Calculated properties

We ran r2SCAN and r2SCAN+rVV10 on monoclinic BaS₄Ti (No. 15) and found that its low-frequency dielectric constant is 11.
When orthorhombic GeS₄Sr₂ (No. 40) is calculated with r2SCAN and r2SCAN+rVV10, the low-frequency dielectric constant is 10.